Calculated properties

[r2SCAN+rVV10] (021)-oriented alpha-PbO2-type SnO2 surface (space group Pbcn): surface energy σ = 1.78 J/m^2
[DFT-r2SCAN] (10-14)-oriented PbLa7GaAl7O24 surface (space group R3) (remark: may be polar): surface energy σ = 1.46 J/m^2
[DFT-r2SCAN] (112)-oriented Ag3Au8 surface (space group C2/m): surface energy σ = 0.98 J/m^2
[DFT-r2SCAN] (010)-oriented Zn15PdTe15 surface (space group Pmm2): surface energy σ = 0.29 J/m^2
[DFT-r2SCAN] (101)-oriented La8AuGaAl6O24 surface (space group P-1): surface energy σ = 1.21 J/m^2
[DFT-r2SCAN] (001)-oriented Sc2Cu2Ag surface (space group I4/mmm): surface energy σ = 1.37 J/m^2
[r2SCAN+rVV10] PtRuP8F24 (space group R3m), (13-41) surface (remark: perhaps lowered by a distortion): surface energy σ = 0.09 J/m^2
[DFT-r2SCAN] (011)-oriented Ag3TaTe4 surface (space group Pm) (remark: perhaps lowered by a distortion): surface energy σ = 0.07 J/m^2
[r2SCAN+rVV10] Ag2HgSI2 (space group Cmc21), (110) surface: surface energy σ = 0.23 J/m^2
[DFT-r2SCAN] Li3Ti3Ta5Ir8Si8 (space group R3m), (0001) surface (remark: may be polar): surface energy σ = 1.83 J/m^2
[DFT-r2SCAN] BiAlS2 (space group P2/c), (11-1) surface: surface energy σ = 0.34 J/m^2
[DFT-r2SCAN] (10-10)-oriented ScHfFe4 surface (space group P63mc): surface energy σ = 2.20 J/m^2
[DFT-r2SCAN] (11-2)-oriented La2CrRuO6 surface (space group P21/c): surface energy σ = 1.37 J/m^2
[DFT-r2SCAN] (111)-oriented TiW2B4 surface (space group P42/mmc): surface energy σ = 2.66 J/m^2
[DFT-r2SCAN] (001)-oriented MgRhIr2AlGe surface (space group Pnma): surface energy σ = 1.16 J/m^2
[r2SCAN+rVV10] (105)-oriented BaNi2Ge2 surface (space group I4/mmm), spin polarisation off: surface energy σ = 0.99 J/m^2
[DFT-r2SCAN] (100)-oriented C15 NbCo2 surface (space group Fd-3m): surface energy σ = 2.85 J/m^2
[DFT-r2SCAN] ZrIr2Zn (space group P4/mmm), (101) surface: surface energy σ = 2.28 J/m^2
[DFT-r2SCAN] (332)-oriented TiFe4Co4 surface (space group I4/mmm): surface energy σ = 2.71 J/m^2
[DFT-r2SCAN] (201)-oriented ZrCuSi surface (space group Pnma): surface energy σ = 2.12 J/m^2
[DFT-r2SCAN] BaInGe4N7 (space group P63mc), (11-20) surface: surface energy σ = 1.65 J/m^2
[DFT-PBEsol] ScTi5N4 (space group P-1), (2-21) surface: surface energy σ = 1.93 J/m^2
[DFT-r2SCAN] Y2PbSnGe2 (space group Pmmn), (001) surface: surface energy σ = 0.26 J/m^2
[DFT-r2SCAN] (102)-oriented FePt2 surface (space group I4/mmm): surface energy σ = 1.96 J/m^2
[DFT-r2SCAN] (0001)-oriented ZrMo3O8 surface (space group P-3m1) (remark: may be polar): surface energy σ = 1.92 J/m^2
[DFT-r2SCAN] (10-14)-oriented Ni4Al3Si5 surface (space group R3m), spin polarisation off: surface energy σ = 1.62 J/m^2
[r2SCAN+rVV10] Mg4ZnO5 (space group I4/m), (310) surface: surface energy σ = 1.22 J/m^2
[DFT-r2SCAN] La2Ni2Ga (space group Immm), (100) surface, no spin: surface energy σ = 0.90 J/m^2
[DFT-r2SCAN] (010)-oriented Pb2HfO6 surface (space group Pbcn): surface energy σ = 1.22 J/m^2
[r2SCAN+rVV10] (01-11)-oriented BiAlTe2 surface (space group P-3m1) (remark: perhaps lowered by a distortion): surface energy σ = 0.19 J/m^2
[DFT-r2SCAN] (0001)-oriented LiCuAl surface (space group P-3m1): surface energy σ = 0.84 J/m^2
[r2SCAN+rVV10] (17-1)-oriented (CO2)(TeF6)2 surface (space group C2/m): surface energy σ = 0.13 J/m^2